Relaxed structures from a DFT study of these cases:
- a Si vacancy with added H near the interface of amorphous SiO2 on amorphous InGaZnO4
- a Si vacancy near the interface of amorphous SiO2 on amorphous InGaZnO4

They can include metastable forms and reference structures, such as a clean host or a free molecule. Learned potentials proposed many of the starting structures, and made any amorphous part.

A periodic cell (Ga20HIn20O150Si34Zn20, charge +3, net moment 2 μB), relaxed in r2SCAN:
245
Lattice="11 0 0 0 11 0 0 0 26.3236" pbc="T T T"
Si 9.352 10.095 0.039
O 4.798 10.309 -0.002
O 7.657 9.988 0.117
O 9.816 0.558 0.383
O 6.765 1.91 0.423
Zn 8.889 2.148 0.539
Zn 0.473 5.813 0.525
O 1.563 7.511 0.487
O 4.664 3.748 0.551
Ga 6.315 0.167 0.709
O 2.167 2.544 0.703
O 2.154 10.46 0.81
In 5.413 5.808 0.875
O 9.57 6.056 0.942
O 6.644 7.484 1.109
O 10.025 9.047 1.109
In 8.635 7.594 1.844
Ga 0.916 8.751 1.864
Zn 3.022 3.905 1.952
O 9.082 3.293 2.078
In 1.921 1.044 2.171
O 1.094 4.784 2.153
O 6.052 10.805 2.471
O 4.312 5.442 2.645
Zn 4.623 9.412 2.688
Ga 10.711 3.664 2.793
O 2.712 8.485 2.813
O 10.952 7.532 3.062
O 0.718 10.268 3.141
O 5.998 2.884 3.158
O 0.47 2.07 3.29
Zn 7.857 2.547 3.314
O 3.519 10.964 3.345
O 3.155 2.559 3.427
O 8.14 8.568 3.615
Zn 3.673 7.016 3.709
Ga 5.564 4.558 3.764
Zn 0.821 5.966 3.82
Zn 7.453 10.342 3.797
O 7.023 5.68 3.87
In 5.042 1.251 4.018
O 8.531 0.936 4.134
Ga 2.252 9.862 4.117
O 5.122 8.267 4.263
O 10.353 4.609 4.417
In 10.61 0.659 4.578
In 9.939 8.252 4.743
Zn 6.841 7.457 4.809
O 2.398 6.198 4.933
Ga 2.513 2.218 5.135
In 8.403 4.969 5.322
O 6.248 10.947 5.274
O 1.669 0.583 5.414
O 4.782 4.629 5.427
O 7.28 3.223 5.598
O 2.612 9.086 5.704
O 10.03 10.016 5.739
O 8.605 6.978 5.838
O 4.184 1.846 5.928
Zn 5.077 9.403 5.932
O 0.194 7.186 6.101
O 10.103 1.929 6.223
O 1.818 3.6 6.185
Zn 10.857 3.72 6.174
Ga 3.139 4.976 6.235
In 7.915 1.261 6.27
Ga 1.943 7.555 6.452
Ga 5.649 3.573 6.744
O 6.193 8.018 6.929
O 9.487 4.808 7.269
In 2.034 10.559 7.259
O 3.147 6.467 7.39
Ga 9.942 6.718 7.415
O 4.242 10.199 7.544
O 6.149 1.904 7.586
Ga 4.541 1.023 7.689
O 6.561 4.945 7.722
Zn 9.869 9.982 7.657
O 3.954 3.987 7.788
O 7.865 10.702 7.87
Zn 5.302 6.55 7.988
Ga 7.422 8.843 8.014
Zn 10.489 1.776 8.208
O 1.635 8.681 8.189
O 9.167 8.222 8.258
O 0.29 0.029 8.406
O 2.785 1.316 8.388
O 8.602 2.221 8.367
Ga 2.496 3.139 8.498
Ga 7.977 3.991 8.537
O 0.337 6.258 8.708
O 0.667 3.301 8.836
Ga 7.084 1.198 9.213
In 2.245 7.024 9.355
Ga 10.762 4.763 9.539
O 4.404 7.585 9.458
O 5.137 0.666 9.666
In 4.742 9.601 9.668
O 6.8 8.877 9.772
O 6.859 3.088 9.918
O 8.919 4.966 9.861
Zn 0.851 9.625 9.868
O 3.318 3.159 10.318
Zn 5.171 3.855 10.384
O 6.075 5.71 10.701
O 2.801 10.131 10.695
In 3.097 1.149 10.812
O 3.173 5.847 10.796
O 10.273 10.218 10.845
O 7.67 0.511 10.89
Ga 7.85 5.895 11.041
In 8.331 9.491 11.021
O 1.252 8.037 11.09
Ga 4.689 6.785 11.248
O 0.446 4.979 11.281
O 9.744 2.397 11.383
Zn 2.323 4.32 11.5
O 8.771 7.349 11.682
Ga 10.544 0.776 11.782
In 7.74 2.453 11.771
O 1.23 1.564 11.925
O 4.675 8.581 11.978
O 5.729 2.883 12.293
In 0.157 6.846 12.377
Zn 10.701 3.667 12.454
O 7.782 4.697 12.59
In 2.562 8.928 12.585
O 3.634 1.379 12.939
H 8.633 4.92 13.041
O 4.571 5.821 13.152
O 7.337 9.292 13.247
Ga 5.512 9.581 13.316
Si 5.109 1.848 13.425
O 2.4 4.229 13.444
O 9.813 10.93 13.379
O 5.926 0.417 13.466
O 2.124 6.908 13.458
O 10.117 5.399 13.6
Zn 8.442 7.789 13.626
O 10.331 8.287 13.732
O 1.291 10.113 13.729
In 1.889 2.075 13.919
Si 3.089 5.664 13.891
Zn 7.867 0.121 13.968
O 8.209 2.048 13.96
In 6.047 4.526 14.016
O 10.84 2.702 14.107
Si 10.769 9.806 14.133
O 4.044 9.33 14.427
O 5.197 2.781 14.73
Si 9.451 2.501 14.914
O 8.256 6.429 15.02
Si 9.59 5.376 15.134
O 6.909 5.933 15.338
O 8.982 3.949 15.516
O 3.453 5.644 15.48
O 10.333 9.965 15.706
O 2.186 2.159 15.886
Si 3.977 9.764 16.001
O 9.761 1.519 16.148
O 10.72 5.861 16.148
O 5.379 10.525 16.252
O 7.88 10.811 16.35
O 2.717 10.655 16.414
Si 9.503 -0.001 16.621
Si 3.406 5.054 16.981
O 3.94 8.463 16.963
Si 2.447 1.134 17.069
O 4.464 3.863 17.109
Si 6.502 0.2 17.182
O 6.27 1.792 17.316
O 1.86 4.712 17.356
Si 0.461 5.506 17.541
Si 4.972 2.573 17.939
O 3.753 1.51 17.973
O 1.206 1.029 18.093
O 3.931 6.158 18.076
O 0.837 6.982 18.135
O 9.877 10.818 18.166
Si 4.18 7.701 18.334
O 10.445 4.697 18.493
O 6.53 10.545 18.66
Si 10.897 0.796 18.987
O 8.53 8.055 18.978
O 5.512 8.159 19.13
O 10.07 2.159 19.238
O 5.411 3.082 19.412
O 2.895 8.145 19.463
O 8.583 7.001 19.561
Si 1.338 7.368 19.594
Si 10.266 3.672 19.748
Si 5.906 9.631 19.823
O 0.387 8.453 20.269
O 4.413 10.086 20.329
O 0.313 0.089 20.374
O 3.115 3.852 20.378
O 1.648 6.093 20.478
O 0.612 3.683 20.616
Si 4.705 3.818 20.659
O 9.044 4.136 20.704
O 5.125 5.388 20.814
Si 3.471 8.944 20.942
Si 1.848 4.577 21.046
O 6.777 9.671 21.16
Si 0.641 9.767 21.214
O 2.213 9.624 21.616
O 4.123 7.723 21.742
O 4.998 3.028 22.025
Si 5.037 6.397 22.075
Si 8.824 3.943 22.303
O 6.532 6.894 22.337
O 7.562 2.986 22.56
O 1.984 4.75 22.629
O 10.836 9.735 22.573
O 6.088 0.781 22.731
Si 6.787 10.319 22.695
O 8.927 7.999 22.799
Si 6.125 2.373 22.983
O 10.198 3.412 22.959
O 8.367 10.574 22.985
O 8.549 5.377 23.068
Si 7.869 6.862 23.215
O 4.399 5.6 23.341
Si 9.458 9.445 23.34
O 6.12 9.317 23.745
Si 2.933 5.09 23.886
O 5.767 2.763 24.515
Si 10.601 3.434 24.541
O 2.354 6.391 24.669
O 0.772 2.348 24.778
O 2.981 3.73 24.766
O 7.573 6.945 24.809
O 9.745 9.457 24.916
O 2.845 9.119 25.045
O 3.026 0.949 25.112
O 10.937 4.925 25.132
O 9.156 3.166 25.269
Si 2.269 2.39 25.411
In 8.72 5.257 25.606
In 6.183 8.478 25.604
Si 2.759 7.605 25.676
Si 3.185 10.5 25.877
Si 5.961 3.193 26.069
O 4.311 7.291 26.139
O 6.869 4.555 26.221

A periodic cell (Ga20HIn20O150Si34Zn20, charge +2, net moment 1 μB), relaxed in r2SCAN:
245
Lattice="11 0 0 0 11 0 0 0 26.3236" pbc="T T T"
O 4.769 10.322 0.032
Si 9.325 10.12 0.073
O 7.632 10.004 0.161
O 9.781 0.584 0.428
O 6.738 1.928 0.427
Zn 0.467 5.826 0.539
O 1.564 7.516 0.496
Zn 8.856 2.178 0.585
O 4.651 3.779 0.57
Ga 6.288 0.188 0.722
O 2.171 2.553 0.717
O 2.12 10.461 0.817
In 5.406 5.832 0.893
O 9.565 6.067 0.969
O 6.647 7.502 1.118
O 10.018 9.069 1.132
In 8.634 7.611 1.862
Ga 0.922 8.773 1.865
Zn 3.022 3.918 1.963
O 9.068 3.308 2.132
In 1.915 1.056 2.181
O 1.091 4.794 2.167
O 6.047 10.826 2.488
O 4.314 5.462 2.667
Zn 4.621 9.426 2.687
Ga 10.709 3.679 2.82
O 2.721 8.501 2.82
O 10.97 7.551 3.08
O 5.995 2.9 3.165
O 0.721 10.283 3.154
O 0.471 2.083 3.304
O 3.515 10.98 3.347
O 3.154 2.576 3.441
Zn 7.858 2.579 3.398
O 8.151 8.584 3.635
Zn 3.676 7.036 3.73
Ga 5.569 4.574 3.775
Zn 0.832 5.979 3.834
Zn 7.455 10.354 3.803
O 7.027 5.696 3.894
In 5.044 1.262 4.022
Ga 2.255 9.874 4.128
O 8.544 0.934 4.159
O 5.13 8.284 4.269
O 10.37 4.625 4.447
In 10.623 0.666 4.596
Zn 6.851 7.474 4.827
In 9.954 8.257 4.766
O 2.41 6.201 4.949
Ga 2.523 2.227 5.15
In 8.415 4.993 5.348
O 6.251 10.958 5.278
O 1.686 0.591 5.423
O 4.794 4.634 5.445
O 7.308 3.227 5.574
O 2.602 9.085 5.711
O 10.078 10.017 5.763
O 4.198 1.862 5.934
O 8.613 6.999 5.857
Zn 5.094 9.417 5.937
O 0.202 7.174 6.127
O 10.125 1.942 6.234
O 1.839 3.605 6.218
Zn 10.87 3.739 6.213
In 7.937 1.267 6.287
Ga 3.155 4.982 6.253
Ga 1.947 7.559 6.481
Ga 5.668 3.569 6.746
O 6.212 8.028 6.931
O 9.487 4.824 7.287
In 2.045 10.559 7.27
O 3.153 6.462 7.407
Ga 9.962 6.718 7.457
O 4.248 10.201 7.54
O 6.172 1.904 7.566
Ga 4.558 1.026 7.697
O 6.581 4.947 7.716
Zn 9.888 9.989 7.684
O 3.986 3.985 7.828
O 7.889 10.704 7.862
Zn 5.332 6.551 7.983
Ga 7.442 8.847 8.026
Zn 10.5 1.781 8.224
O 1.653 8.676 8.207
O 9.187 8.229 8.277
O 0.314 0.039 8.416
O 2.798 1.321 8.38
O 8.614 2.227 8.37
Ga 2.493 3.141 8.503
Ga 7.993 4.005 8.574
O 0.35 6.248 8.748
O 0.663 3.316 8.825
Ga 7.1 1.196 9.22
In 2.262 7.015 9.384
O 4.428 7.574 9.445
O 5.163 0.671 9.637
Ga 10.772 4.757 9.602
In 4.758 9.602 9.668
O 6.81 8.905 9.772
O 6.847 3.087 9.896
O 8.929 4.965 9.902
Zn 0.875 9.635 9.896
O 3.288 3.165 10.319
Zn 5.139 3.87 10.256
O 2.844 10.133 10.689
In 3.094 1.155 10.822
O 6.09 5.673 10.755
O 3.201 5.83 10.829
O 10.273 10.238 10.818
O 7.706 0.508 10.884
O 1.312 8.058 11.111
In 8.35 9.461 11.051
Ga 7.88 5.771 11.221
Ga 4.721 6.79 11.221
O 0.453 4.973 11.331
O 9.732 2.456 11.371
Zn 2.304 4.306 11.551
Ga 10.523 0.828 11.733
O 8.747 7.328 11.713
In 7.72 2.452 11.778
O 1.228 1.55 11.877
O 4.712 8.564 11.954
O 5.617 2.733 12.179
In 0.249 6.858 12.413
Zn 10.393 3.847 12.534
O 7.787 4.539 12.64
In 2.611 8.968 12.62
O 3.579 1.272 12.972
O 4.633 5.854 13.251
O 7.396 9.261 13.288
Ga 5.569 9.527 13.298
O 9.84 10.981 13.339
O 5.944 0.356 13.38
Si 5.067 1.738 13.391
O 2.485 4.215 13.486
O 2.198 6.918 13.472
O 10.186 5.524 13.64
Zn 8.552 7.758 13.648
In 6.004 4.351 13.661
O 10.415 8.365 13.672
O 1.342 10.202 13.728
In 1.806 2.032 13.894
Zn 7.883 0.102 13.993
O 8.181 2.017 13.988
Si 3.123 5.662 13.961
O 10.793 2.752 14.102
Si 10.812 9.88 14.097
O 4.091 9.308 14.401
O 5.241 2.722 14.658
Si 9.408 2.54 14.929
Si 9.636 5.418 15.146
O 8.425 6.572 15.195
O 8.924 4.007 15.473
O 3.414 5.672 15.553
O 10.354 10.034 15.663
O 2.184 1.885 15.842
H 7.754 6.685 15.937
Si 4.128 9.7 15.997
O 5.404 10.688 16.115
O 9.742 1.574 16.179
O 10.827 5.697 16.171
O 7.896 10.827 16.331
Si 9.516 0.033 16.611
O 2.806 10.405 16.561
O 4.494 8.385 16.846
O 6.571 6.832 16.961
Si 2.476 0.936 17.082
O 4.41 3.788 17.076
Si 3.474 5.093 17.064
Si 6.509 0.231 17.154
O 6.297 1.82 17.345
O 1.951 4.832 17.559
Si 0.465 5.479 17.634
Si 5.254 7.356 17.816
Si 4.941 2.532 17.935
O 3.77 1.42 17.955
O 1.227 0.894 18.104
O 4.216 6.148 18.059
O 9.875 10.761 18.145
O 0.532 6.973 18.249
O 7.621 5.812 18.401
O 10.476 4.543 18.506
O 6.474 10.5 18.59
Si 10.915 0.688 19.005
O 8.164 6.495 19.195
O 5.827 8.04 19.176
O 10.079 2.047 19.262
O 5.349 3.054 19.413
O 2.582 8.102 19.513
Si 1.147 7.368 19.682
Si 10.314 3.547 19.778
Si 5.889 9.574 19.787
O 4.349 9.911 20.156
O 0.305 0.006 20.398
O 3.125 4.001 20.401
O 1.352 6.013 20.518
O 0.165 8.382 20.467
O 0.654 3.511 20.661
Si 4.702 3.828 20.668
O 9.079 4.071 20.704
O 5.296 5.332 20.828
Si 3.34 8.807 20.769
Si 1.78 4.567 21.072
O 6.714 9.761 21.151
Si 0.63 9.71 21.294
O 4.092 7.65 21.629
O 2.212 9.57 21.636
O 4.945 3 22.028
Si 5.041 6.399 22.025
Si 8.809 3.95 22.302
O 6.509 6.951 22.365
O 7.521 3.027 22.561
O 1.931 4.725 22.663
O 10.857 9.813 22.684
Si 6.763 10.348 22.695
O 6.069 0.807 22.799
O 8.924 8.033 22.82
Si 6.09 2.401 22.997
O 10.164 3.416 22.994
O 8.544 5.407 23.018
O 8.349 10.599 22.974
Si 7.864 6.889 23.208
O 4.377 5.586 23.285
Si 9.446 9.485 23.361
O 6.126 9.342 23.765
Si 2.928 5.087 23.87
O 5.746 2.823 24.526
Si 10.581 3.453 24.568
O 2.368 6.384 24.682
O 0.755 2.373 24.811
O 2.982 3.734 24.775
O 7.577 6.944 24.811
O 9.681 9.481 24.95
O 3.004 0.955 25.128
O 10.914 4.95 25.147
O 2.834 9.123 25.059
O 9.143 3.19 25.313
Si 2.262 2.405 25.421
In 8.71 5.284 25.623
In 6.191 8.489 25.604
Si 2.759 7.606 25.678
Si 3.162 10.504 25.887
Si 5.945 3.223 26.083
O 4.314 7.308 26.149
O 6.866 4.574 26.258

A periodic cell (Ga20HIn20O150Si34Zn20, charge +4, net moment 1 μB), relaxed in r2SCAN:
245
Lattice="11 0 0 0 11 0 0 0 26.3236" pbc="T T T"
Si 9.334 10.097 0.04
O 4.766 10.287 0.044
O 7.643 9.986 0.111
O 6.753 1.905 0.431
O 9.783 0.557 0.451
Zn 0.465 5.803 0.52
O 1.555 7.496 0.491
Zn 8.857 2.153 0.578
O 4.659 3.751 0.556
Ga 6.299 0.163 0.703
O 2.167 2.531 0.708
O 2.108 10.432 0.813
In 5.411 5.806 0.866
O 9.554 6.023 0.955
O 6.63 7.49 1.117
O 10.013 9.039 1.099
In 8.623 7.584 1.835
Ga 0.918 8.757 1.845
Zn 3.025 3.898 1.94
O 9.062 3.267 2.135
In 1.906 1.037 2.169
O 1.087 4.776 2.152
O 6.05 10.814 2.474
O 4.301 5.449 2.64
Zn 4.618 9.412 2.657
Ga 10.712 3.666 2.806
O 2.712 8.483 2.81
O 5.983 2.897 3.149
O 10.954 7.535 3.054
O 0.709 10.26 3.156
O 0.456 2.063 3.296
O 3.508 10.96 3.334
O 3.142 2.554 3.424
Zn 7.837 2.582 3.412
O 8.142 8.581 3.604
Zn 3.677 7.019 3.702
Ga 5.551 4.573 3.753
Zn 0.829 5.972 3.802
Zn 7.448 10.343 3.783
O 7.014 5.692 3.872
In 5.025 1.257 3.992
Ga 2.255 9.849 4.113
O 8.527 0.931 4.155
O 5.121 8.281 4.257
O 10.354 4.616 4.421
In 10.62 0.644 4.585
In 9.944 8.26 4.732
Zn 6.842 7.472 4.809
O 2.397 6.207 4.934
Ga 2.513 2.221 5.139
In 8.398 4.992 5.319
O 6.252 10.952 5.255
O 1.665 0.587 5.423
O 4.774 4.627 5.42
O 7.305 3.209 5.553
O 2.613 9.091 5.711
O 10.001 10.023 5.742
O 8.607 6.999 5.828
O 4.191 1.847 5.918
Zn 5.068 9.4 5.928
O 0.192 7.213 6.11
O 10.105 1.932 6.24
O 1.812 3.606 6.174
Zn 10.86 3.741 6.178
Ga 3.135 4.975 6.237
In 7.904 1.243 6.275
Ga 1.948 7.548 6.439
Ga 5.643 3.569 6.726
O 6.196 8.023 6.92
O 9.486 4.819 7.243
In 2.048 10.563 7.266
O 3.142 6.47 7.392
Ga 9.947 6.725 7.419
O 4.257 10.208 7.534
O 6.158 1.906 7.562
Ga 4.54 1.035 7.693
O 6.571 4.946 7.678
Zn 9.869 9.975 7.661
O 3.953 3.984 7.782
O 7.86 10.712 7.87
Zn 5.301 6.554 7.976
Ga 7.417 8.846 8.021
Zn 10.498 1.785 8.225
O 1.633 8.705 8.216
O 8.622 2.236 8.341
O 9.164 8.225 8.257
O 0.285 0.041 8.398
O 2.784 1.321 8.382
Ga 2.503 3.141 8.522
Ga 7.985 4.007 8.509
O 0.347 6.254 8.703
O 0.669 3.31 8.845
Ga 7.072 1.185 9.202
In 2.246 7.031 9.363
O 4.407 7.591 9.447
Ga 10.773 4.775 9.565
O 5.14 0.68 9.652
In 4.74 9.61 9.681
O 8.927 4.982 9.822
O 6.796 8.896 9.772
O 6.881 3.081 9.88
Zn 0.839 9.617 9.879
O 3.314 3.168 10.329
Zn 5.188 3.833 10.399
O 6.071 5.702 10.695
O 2.804 10.147 10.703
O 3.173 5.869 10.815
O 10.272 10.24 10.822
O 7.674 0.51 10.865
In 3.099 1.163 10.863
Ga 7.854 5.897 11.007
O 1.239 8.041 11.096
In 8.325 9.49 11.052
Ga 4.7 6.803 11.236
O 0.428 5.003 11.318
O 9.769 2.397 11.351
Zn 2.322 4.343 11.515
O 8.762 7.355 11.639
Ga 10.561 0.781 11.792
In 7.761 2.439 11.752
O 1.241 1.568 11.959
O 4.683 8.597 11.966
O 5.735 2.883 12.236
In 0.126 6.871 12.415
Zn 10.654 3.692 12.461
O 7.817 4.631 12.5
In 2.571 8.917 12.597
O 3.644 1.447 12.979
H 8.622 4.927 13.016
O 4.6 5.857 13.186
O 7.342 9.335 13.199
Ga 5.517 9.613 13.31
Si 5.137 1.9 13.423
O 2.425 4.248 13.45
O 9.815 10.944 13.366
O 5.925 0.454 13.481
O 2.128 6.91 13.464
O 9.959 5.488 13.63
Zn 8.353 7.729 13.601
O 10.242 8.297 13.72
O 1.266 10.064 13.714
O 8.22 2.046 13.923
In 1.881 2.132 13.942
In 6.131 4.596 13.943
Si 3.104 5.679 13.918
Zn 7.867 0.124 13.999
O 10.829 2.776 14.119
Si 10.741 9.797 14.123
O 4.051 9.343 14.419
O 7.28 6.371 14.58
O 5.305 2.878 14.697
Si 9.429 2.525 14.905
Si 9.581 5.398 15.215
O 8.902 3.961 15.485
O 3.438 5.649 15.508
O 8.371 6.497 15.596
O 10.333 9.979 15.697
O 2.217 2.196 15.896
Si 3.978 9.776 15.999
O 9.757 1.536 16.128
O 10.849 5.714 16.124
O 5.387 10.525 16.251
O 7.884 10.821 16.333
O 2.724 10.682 16.398
Si 9.508 0.014 16.612
Si 3.445 5.045 17.006
O 3.931 8.475 16.961
Si 2.458 1.155 17.073
O 4.524 3.869 17.105
Si 6.51 0.198 17.183
O 6.284 1.79 17.314
O 1.927 4.665 17.445
Si 0.519 5.45 17.569
Si 4.994 2.574 17.95
O 3.764 1.523 17.978
O 1.206 1.052 18.081
O 3.983 6.163 18.075
O 0.86 6.951 18.125
O 9.88 10.832 18.154
Si 4.188 7.712 18.331
O 10.469 4.679 18.513
O 6.539 10.55 18.662
Si 10.904 0.8 18.983
O 8.543 8.072 18.991
O 5.522 8.17 19.122
O 10.067 2.152 19.258
O 5.425 3.076 19.426
O 8.58 7 19.542
O 2.902 8.134 19.463
Si 1.343 7.356 19.588
Si 10.272 3.662 19.77
Si 5.91 9.637 19.823
O 0.389 8.445 20.253
O 4.413 10.083 20.33
O 0.335 0.08 20.357
O 3.119 3.853 20.369
O 1.643 6.085 20.485
O 0.614 3.668 20.646
Si 4.705 3.814 20.664
O 9.048 4.138 20.722
O 5.134 5.38 20.828
Si 3.475 8.935 20.941
Si 1.853 4.57 21.047
O 6.775 9.67 21.165
Si 0.645 9.757 21.2
O 2.213 9.605 21.618
O 4.13 7.718 21.745
O 4.979 3.025 22.037
Si 5.042 6.393 22.083
Si 8.816 3.941 22.316
O 6.537 6.892 22.349
O 7.544 3 22.574
O 1.997 4.738 22.631
O 10.831 9.74 22.556
O 6.08 0.782 22.734
Si 6.779 10.321 22.695
O 8.932 8.003 22.822
Si 6.11 2.372 22.987
O 10.177 3.39 22.983
O 8.358 10.579 22.989
O 8.555 5.375 23.098
Si 7.872 6.866 23.226
Si 9.46 9.46 23.335
O 4.407 5.601 23.358
O 6.108 9.325 23.752
Si 2.943 5.073 23.888
O 5.754 2.754 24.523
Si 10.595 3.41 24.556
O 2.348 6.36 24.686
O 0.768 2.33 24.792
O 2.982 3.709 24.769
O 7.572 6.949 24.823
O 9.758 9.504 24.913
O 3.016 0.927 25.13
O 10.921 4.909 25.138
O 2.831 9.1 25.052
O 9.162 3.143 25.311
Si 2.27 2.375 25.413
In 8.714 5.251 25.587
In 6.17 8.47 25.597
Si 2.751 7.584 25.676
Si 3.16 10.476 25.889
Si 5.953 3.189 26.07
O 4.305 7.285 26.141
O 6.871 4.545 26.227

A periodic cell (Ga20HIn20O150Si34Zn20, charge +2, net moment 1 μB), relaxed in r2SCAN:
245
Lattice="11 0 0 0 11 0 0 0 26.3236" pbc="T T T"
Si 9.372 10.088 0.022
O 7.676 9.981 0.105
O 9.83 0.556 0.355
O 6.777 1.901 0.426
O 4.678 3.747 0.549
Zn 0.489 5.808 0.54
O 1.578 7.509 0.496
Zn 8.899 2.139 0.567
Ga 6.333 0.157 0.714
O 2.187 2.546 0.707
O 2.187 10.469 0.814
In 5.43 5.801 0.895
O 9.585 6.055 0.945
O 6.668 7.474 1.112
O 10.043 9.044 1.095
In 8.66 7.595 1.855
Ga 0.926 8.741 1.884
Zn 3.016 3.909 1.97
O 9.065 3.292 2.095
In 1.931 1.046 2.18
O 1.09 4.781 2.166
O 6.059 10.789 2.47
O 4.304 5.439 2.647
Zn 4.632 9.407 2.72
Ga 10.7 3.663 2.802
O 2.714 8.486 2.826
O 5.982 2.878 3.146
O 10.939 7.531 3.066
O 0.725 10.267 3.139
O 0.448 2.056 3.263
O 3.144 2.55 3.428
Zn 7.847 2.561 3.359
O 3.53 10.96 3.356
O 8.143 8.575 3.611
Zn 3.671 7.014 3.728
Ga 5.552 4.548 3.772
Zn 7.456 10.345 3.81
O 7.008 5.675 3.867
Zn 0.8 5.964 3.852
In 5.046 1.249 4.035
O 8.531 0.934 4.145
Ga 2.252 9.873 4.133
O 5.125 8.259 4.285
O 10.335 4.609 4.414
In 10.611 0.666 4.59
Zn 6.844 7.456 4.82
In 9.931 8.259 4.757
O 2.391 6.206 4.935
Ga 2.519 2.223 5.149
In 8.383 4.967 5.33
O 6.246 10.94 5.279
O 1.675 0.584 5.411
O 4.759 4.62 5.425
O 7.264 3.209 5.569
O 2.607 9.088 5.713
O 8.587 6.981 5.821
O 10.043 10.021 5.751
O 4.189 1.85 5.937
Zn 5.087 9.399 5.968
O 1.797 3.619 6.136
O 0.184 7.169 6.09
O 10.1 1.935 6.225
Zn 10.848 3.732 6.192
Ga 3.119 4.981 6.246
In 7.916 1.265 6.294
Ga 1.926 7.564 6.468
Ga 5.619 3.561 6.748
O 6.197 8.028 6.97
O 9.466 4.811 7.245
In 2.037 10.564 7.274
O 3.141 6.477 7.392
Ga 9.934 6.709 7.419
O 6.146 1.906 7.589
O 4.235 10.2 7.562
Ga 4.543 1.02 7.727
O 6.54 4.942 7.703
Zn 9.869 9.984 7.681
O 3.922 3.984 7.782
O 7.865 10.711 7.884
Zn 5.284 6.557 8.009
Ga 7.422 8.852 8.07
Zn 10.485 1.788 8.217
O 9.168 8.22 8.239
O 1.606 8.682 8.18
O 0.293 0.045 8.402
O 2.783 1.324 8.392
O 8.597 2.232 8.365
Ga 2.494 3.143 8.556
Ga 7.945 3.998 8.554
O 0.326 6.241 8.687
O 0.656 3.32 8.824
Ga 7.091 1.195 9.241
In 2.213 7.034 9.363
O 4.391 7.591 9.476
Ga 10.734 4.769 9.562
O 5.145 0.666 9.674
In 4.749 9.597 9.716
O 8.886 5.023 9.825
O 6.815 8.906 9.824
O 6.847 3.091 9.912
Zn 0.841 9.646 9.893
O 3.299 3.155 10.346
Zn 5.16 3.852 10.43
O 3.154 5.813 10.734
O 2.798 10.135 10.702
O 6.053 5.707 10.755
O 10.244 10.257 10.813
O 7.685 0.527 10.92
In 3.088 1.149 10.863
Ga 7.838 5.91 11.08
O 1.224 8.044 11.085
In 8.327 9.475 11.158
O 0.403 5.025 11.282
Ga 4.641 6.768 11.276
O 9.753 2.478 11.363
Zn 2.267 4.34 11.504
Ga 10.514 0.834 11.729
O 8.764 7.351 11.714
In 7.746 2.476 11.784
O 1.217 1.571 11.904
O 4.65 8.579 11.996
O 5.7 2.878 12.246
In 10.996 6.923 12.353
Zn 10.636 3.765 12.521
O 7.821 4.619 12.536
In 2.526 8.91 12.608
O 3.607 1.44 12.977
H 8.616 4.908 13.063
O 4.407 5.794 13.099
O 9.801 0.027 13.333
O 7.353 9.335 13.252
Ga 5.519 9.574 13.332
Si 5.1 1.892 13.427
O 2.27 4.233 13.447
O 5.886 0.442 13.49
O 2.022 6.926 13.479
O 10.043 5.448 13.595
O 10.241 8.408 13.649
O 1.278 10.171 13.694
Zn 7.853 0.163 13.94
In 1.809 2.074 13.911
In 6.022 4.628 13.921
Si 2.961 5.661 13.902
Zn 8.281 7.701 13.901
O 8.162 2.084 13.977
O 10.783 2.724 14.131
Si 10.74 9.881 14.073
O 6.657 6.547 14.305
O 4.031 9.353 14.432
O 5.247 2.881 14.691
Si 9.38 2.596 14.939
Si 9.655 5.497 15.202
O 8.905 4.064 15.466
O 3.362 5.611 15.488
O 8.709 6.74 15.512
O 10.365 10.09 15.657
O 2.211 2.174 15.864
O 0.04 5.515 16.045
Si 3.974 9.78 16.003
O 9.67 1.619 16.195
O 5.379 10.528 16.269
O 2.722 10.671 16.442
O 7.888 10.797 16.35
Si 9.502 0.063 16.595
Si 3.477 5.023 16.985
O 3.938 8.471 16.956
Si 2.462 1.167 17.062
O 4.592 3.881 17.075
Si 6.522 0.19 17.179
O 6.309 1.784 17.31
O 2.013 4.593 17.54
Si 0.586 5.362 17.535
Si 5.021 2.579 17.923
O 3.773 1.552 17.955
O 4.034 6.152 18.04
O 1.222 1.089 18.095
O 0.892 6.886 18.085
O 9.903 10.835 18.132
Si 4.217 7.696 18.307
O 10.509 4.636 18.497
O 6.538 10.558 18.67
O 8.544 8.114 18.913
Si 10.917 0.791 18.974
O 5.538 8.163 19.116
O 10.072 2.127 19.298
O 8.616 6.983 19.323
O 5.438 3.069 19.412
O 2.919 8.102 19.438
Si 1.359 7.314 19.542
Si 10.297 3.646 19.767
Si 5.915 9.631 19.817
O 0.401 8.406 20.203
O 0.35 0.041 20.335
O 4.412 10.063 20.322
O 3.141 3.821 20.409
O 1.671 6.066 20.468
O 0.636 3.652 20.648
Si 4.732 3.795 20.662
O 9.078 4.141 20.718
O 5.152 5.364 20.814
Si 3.48 8.901 20.914
Si 1.871 4.559 21.053
Si 0.649 9.709 21.165
O 6.777 9.665 21.161
O 2.213 9.557 21.594
O 4.146 7.697 21.727
O 5.035 3.008 22.028
Si 5.058 6.376 22.07
Si 8.85 3.93 22.312
O 6.551 6.873 22.335
O 10.838 9.688 22.523
O 7.596 2.959 22.561
O 1.998 4.759 22.636
Si 6.801 10.301 22.698
O 6.108 0.765 22.758
O 8.939 7.972 22.8
Si 6.156 2.358 22.993
O 10.219 3.402 22.977
O 8.384 10.552 22.974
O 8.558 5.355 23.087
Si 7.88 6.842 23.223
O 4.419 5.589 23.343
Si 9.476 9.421 23.323
O 6.142 9.291 23.744
Si 2.951 5.09 23.89
O 5.797 2.767 24.519
Si 10.62 3.426 24.558
O 2.378 6.39 24.677
O 0.793 2.341 24.787
O 2.999 3.726 24.765
O 7.584 6.932 24.815
O 9.773 9.451 24.898
O 3.05 0.95 25.111
O 10.959 4.918 25.143
O 2.861 9.116 25.054
O 9.179 3.158 25.291
Si 2.292 2.389 25.417
In 8.736 5.247 25.618
In 6.198 8.469 25.613
Si 2.776 7.603 25.688
Si 3.209 10.501 25.879
Si 5.978 3.189 26.078
O 6.889 4.548 26.237
O 4.328 7.288 26.154
O 4.825 10.307 26.302
